DFT results

SrCaSi2N4 (space group Pc) by HSE -> calculated VBM–CBM gap 4.44 eV
orthorhombic KTi2H7 (space group Amm2) by r²SCAN -> largest local moment 0.43 μ_B, saturation magnetization 0.00 T, FM stabilisation energy against the most favourable competing order -12.9 meV per magnetic atom